First-principles data

Calculations on Mo3Nb3Al2C4 (space group P-3m1) with GGA-PBE yield a D(E) averaged from about 0.4 eV below to about 0.4 eV above E_F of 0.501 states/eV per atom.

Calculations on RuCoCu4Al6 (space group P2/m) with revPBE yield a D(E) averaged from about 0.4 eV below to about 0.4 eV above E_F of 0.432 states/eV per atom.

With PBE+D3, we obtain for InB2As3 (space group P-3m1) a D(E) averaged from about 0.4 eV below to about 0.4 eV above E_F of 0.363 states/eV per atom.

With r2SCAN+rVV10, we obtain for NiO (space group P4/nmm) a D(E) averaged from about 0.4 eV below to about 0.4 eV above E_F of 0.697 states/eV per atom.

With GGA-PBE, we obtain for Ag9InSnBi (space group P3m1) (-1% isotropic strain within the (0001) plane) a D(E) averaged from about 0.4 eV below to about 0.4 eV above E_F of 0.320 states/eV per atom, a strain-induced change in total energy of 1.239 meV per atom and a mean biaxial stress (tension positive) of -1.027 GPa.

Calculations on ordered Ta0.5Nb0.5Co2 (space group P-6m2) (ferromagnetic) with GGA-PBE yield a D(E) averaged from about 0.4 eV below to about 0.4 eV above E_F of 1.476 states/eV per atom, a DOS spin polarization near E_F of -8.77 % and a largest local spin magnetic moment μ_spin of 0.770 μB.

With PBE+D3(BJ), we obtain for Sn2WMoS8 (space group Pmm2) (+1.5% [100] uniaxial strain) a D(E) averaged from about 0.4 eV below to about 0.4 eV above E_F of 0.316 states/eV per atom, a strain-induced change in total energy of 1.450 meV per atom and an applied uniaxial stress (σ > 0 for tension) of 1.728 GPa.

Calculations on orthorhombic tungsten telluride (shear strain of +1.5% between the [010] and [100] directions) with PBE+D3(BJ) yield a D(E) averaged from about 0.4 eV below to about 0.4 eV above E_F of 0.290 states/eV per atom, a strain-induced change in total energy of 0.950 meV per atom and a shear stress of 0.816 GPa.